hydrogenated amorphous carbon with 36 atomic percent hydrogen (simulated as C₉₆H₅₄), one H2O molecule, most favorable site in one cell, center to nearest glass atom 2.38 Å before insertion, shortest contact after insertion 2.19 Å for H–H
functional: r2SCAN on r2SCAN+rVV10 geometries
remark: not checked against measurements; the glass is a bond-switching model; for the intact gas, which may also react with the glass
gas insertion energy E_ins (w.r.t. the free gas, negative for binding): -0.35 eV

wurtzite AlN co-doped with Mg (16.7% of cation sites) and V (8.33% of cation sites), unstressed, one Al₃₆Mg₈V₄N₄₈ SQS, uniform polarity inversion across the flat-layer hexagonal state
functional: HSE06 on r2SCAN+rVV10 geometries
calculated band gap (at the transition state): 1.09 eV

Si(110) with a single fluorine atom chemisorbed on each first-layer silicon atom, etch step (*Si)(*SiF)2SiF + MeOH(g) → (*Si)(*SiF)2Si(OCH3) + HF(g) (MeOH replacing F), in-plane cell area of 1.25 nm²
functional: r2SCAN+rVV10
equilibrium length of the product's new Si-O bond: 1.64 Å

wurtzite GaN (P63mc), interstitial K
functional: r2SCAN with HSE06 band edges + a hydrogenic model with r2SCAN's band mass
remark: a lower state may be missing; the host's gap may be too narrow
charge-state transition level (+1/0) referenced to the VBM: 3.19 eV
charge-state transition level (+1/0) under the CBM: 0.03 eV

InGaZnO4 (P2/m), Os on Ga's site, Ga and Zn ordered in rows, charge +2, spin 1/2, about Cs symmetry
functional: DD-PBE0 on HSE06 geometries
combined contribution of all gallium atoms to the net spin magnetisation: 0.00 electrons
combined contribution of all indium atoms to the net spin magnetisation: 0.01 electrons
combined contribution of all oxygen atoms to the net spin magnetisation: 0.31 electrons
combined contribution of all osmium atoms to the net spin magnetisation: 0.68 electrons
combined contribution of all zinc atoms to the net spin magnetisation: 0.01 electrons

surface reaction CH₂C(O)CHC(CH)O_ads → CH₂C(O)CHC(C)O_ads + H_ads on single-crystal Mo(111)
functional: r2SCAN+rVV10//rev-vdW-DF2
remark: not checked against measurements
energy change of the surface reaction, each species adsorbed on its own: -0.91 eV

TiN(111) + 1 ML O (next-layer N sites) + 1/3 ML H (on O), H2 adsorbed, in-plane cell area 0.93 nm², pressure of the gas 10 Pa
functional: transition-state theory on r2SCAN+rVV10
remark: not checked against measurements
log10 of the fractional coverage of physisorbed or chemisorbed intact molecules in equilibrium with the gas at 250 °C, not counting reactions: -7.6

clean Si(001)-(2×1) with one Sn atom in the nearest equivalent top-layer site not bonded to the reaction site, reaction PH3(g) → PH2* + H* (dissociative adsorption) at the two atoms of one dimer (bare Si and bare Si), surface supercell of 2.36 nm²
functional: HSE06-D3(BJ)//r2SCAN+rVV10
remark: not checked against measurements; the adsorbed state is at another site
pre-reaction adsorption energy, negative when bound: -1.54 eV

cubic TaC (#225), Bᵢ diffusion
functional: r2SCAN+rVV10 on rescaled r2SCAN geometries
remark: not checked against measurements
migration energy for three-dimensional diffusion excluding zero-point energy: 1.31 eV
migration energy Em for three-dimensional diffusion including r2SCAN ZPE: 1.30 eV

clean NiAl(110) slab, Cl atom (bonded to Al and 2 Ni of the surface) of reacted WCl6 (split into Cl4W (on Al and Ni) and 2 × Cl (on Al and Ni)), areal coverage of 1.08 per square nanometer
functional: PBEsol ΔSCF on r2SCAN+rVV10 geometries
remark: its lab check passed, but had no case like this; other products may be lower
Fermi-referenced Cl 2p3/2 XPS binding energy calibrated to a single measured peak: 199.07 eV

CsCl-type MgPd (Pm-3m), r2SCAN structure
functional: r2SCAN meta-GGA
remark: the lattice has imaginary phonons at 295 K in one or more functionals
⟨vF⟩: 9.99 ×10⁵ m/s

AlHCp adsorbed on Al/Co-terminated CoAl(110)
functional: rev-vdW-DF2
q_Bader(ads): -0.28 e
ΔΦ (after minus before adsorption) at one adsorbate per 0.91 nm²: -1.11 eV
highest harmonic vibrational frequency of the adsorbate: 3040 1/cm

Cu substituting for Co at the coincidence interface of Si-terminated CoSi2(111) with N-terminated WC-type TaN(0001), solute substitution for Co at a distance of 1.5 Å from the interface plane, one solute per 0.86 nm², 7:12 surface-cell coincidence, 10.9° rotation, strain on TaN -2.2% and -2.2%
functional: r2SCAN meta-GGA
remark: not checked against measurements; an idealized interface, with no sites tried inside the TaN; a lower structure may exist; the clean interface may be only metastable
E_seg relative to a substitutional site in bulk CoSi₂ (negative if bound): -0.15 eV

EtCp adsorbed on Co(0001)
functional: rev-vdW-DF2
remark: this method missed its lab check
reaction energy of formation from gaseous CH₄ and gaseous H₂: 5.29 eV

a-In-Zn-O (cation ratio In:Zn = 1:5), O atom (bonded to 1 In and 3 Zn; 3.16 Å from the defect) at interstitial H (charge -1; as H on metal; nearest metals Zn at 1.7 Å, Zn at 1.9 Å, In at 2.5 Å, Zn at 2.6 Å and Zn at 2.7 Å)
functional: r2SCAN meta-GGA
remark: such values missed their lab check; a learned potential made the glass; usually not the lowest form at this charge
C_Q(¹⁷O): 1.97 MHz
ηQ: 0.81

gas-phase silylation Rh(C2H4)2Cp + SiH4 → Rh(C2H4)2(SiH3) + CpH
functional: ωB97M-V//ωB97X-D3(BJ)
Eckart tunnelling factor κ at 100 °C for the highest TS: 1
Eckart tunnelling factor κ at 200 °C for the highest TS: 1
Eckart tunnelling factor κ at 300 °C for the highest TS: 1
Eckart tunnelling factor κ at 400 °C for the highest TS: 1

reaction Rh(acac)(CO)2(g) → Rh(s) + CH2CO(g) + C2H2(g) + 3 CO(g) + 3/2 H2(g), acac: acetylacetonate
functional: ωB97M-V with measured sublimation enthalpies
remark: this method missed its lab check
ΔHr at 298 K: 4.85 eV

a shorted capacitor of tetragonal (P4mm) BaTiO3 (001) between Rh(001) electrodes, 16 cation planes thick, ending in TiO2 below and BaO above, fcc Rh strained to fit the film, abrupt single-domain model, polarized toward the top interface
functional: TASK on r2SCAN+rVV10 geometries
remark: the same calculation in HSE06 missed its lab check
φBn at the interface where P points from the electrode into the film: 0.59 eV
electron barrier Φe at the interface with positive bound polarization charge: 0.90 eV
hole SBH at the interface on the tail side of the polarization vector: 2.04 eV
p-type Schottky barrier with polarisation pointing towards the interface: 1.73 eV

amorphous SiO2 with 4.1 OH per nm², bis(cyclopentadienyl)dihydridomolybdenum adsorbed on a full inhibitor layer of bis(dimethylamino)dimethylsilane (bound by SiMe2(NMe2)2 + H* → SiC4H12N* + C2H7N; 2.1 per nm²), 1.45 nm² cell, gas at 10 Pa
functional: transition-state theory on ωB97M-V//r2SCAN+rVV10
remark: not checked against measurements; one patch of a glass that a learned potential made; the slab has a lower form; with estimated vibrations
log10 of the fractional coverage of physisorbed or chemisorbed intact molecules in equilibrium with the gas at 250 °C, not counting reactions: -5.2

bare Si0.5Ge0.5(100), with buckled dimers (p(2×2)), one impact of a neutral 25 eV Ar atom, incident along the normal, on a line that passes 0.80 Å from Ge at the top and 1.81 Å from Ge 1.5 Å below the top, slab at 0 K, at the moment of the greatest force on the projectile
functional: r2SCAN meta-GGA
remark: not checked against measurements; one trajectory, not a mean
potential energy with respect to the substrate at rest and the projectile at infinite separation: 11.71 eV

cubic GaAs (#216), As PKA, PKA coordinated by 4 Ga, 144-atom supercell, 0 K, recoil direction [0.32 -0.48 1], 26° from the direction to a bonded neighbor, impact parameter 1.1 Å with the Ga atom 2.2 Å ahead
functional: r2SCAN molecular dynamics
largest single-atom E_kin excluding the struck atom, following a recoil of 17.2 eV: 6.9 eV

[Ga(C₂H₈N₂)₂(H₂O)₂]3+ (solvent: water), octahedral, singlet, ligand bound by 4 amine N; ligand, in any protonation state: ethylenediamine
functional: ωB97M-V/SMD//B3LYP-D4 with no outer waters
lowest Wiberg bond order from Ga to the ligand's amine N: 0.44
highest Wiberg bond order from Ga to the ligand's amine N: 0.46
minimum Ga–water Wiberg bond order: 0.35
WBI_max(Ga–OH₂): 0.36

the gas-phase protolysis TiF4 + HCl → TiClF3 + HF
functional: PW6B95-D3(BJ)//ωB97X-D3(BJ)
remark: the same calculation in ωB97M-V missed its lab check on transition metals' reaction enthalpies
enthalpy of reaction at 298 K: 26.0 kJ/mol

amorphous In-Ga-Zn-O (In:Ga:Zn = 3:1:2), Ga atom (bonded to 4 O at 1.84 to 1.91 Å), defect-free, melt-quenched sample 2
functional: LAK on r2SCAN geometries
remark: such values missed their lab check; a learned potential made the glass
NQCC C_Q for Ga-71: 28.4 MHz